Computed values

| formula | system | functional | remark | result |
|---|---|---|---|---|
| the gas-phase dissociative ionization e⁻ + Y(vinyl)3 → Y(vinyl)2 + C2H3⁺ + 2 e⁻ | - | r2SCAN-D4//ωB97X-D3(BJ) | not checked against measurements | thermochemical threshold energy at 0 K 12.05 eV |
| amorphous mixed oxide of indium, gallium and zinc in the atomic proportions 2:1:3 | In atom (bonded to 6 O at 2.07 to 2.42 Å), undefected host, quenched structure no. 7 | r2SCAN with semicore states | such values missed their lab check, which had only other elements; a learned potential made the glass; the sign means little, as η is near 1 | quadrupole coupling C_Q of ¹¹⁵In 235 MHz |